DFT results

With HSE06, we obtain for YScTaNbO8 in No. 3 a calculated E_gap of 5.3 eV.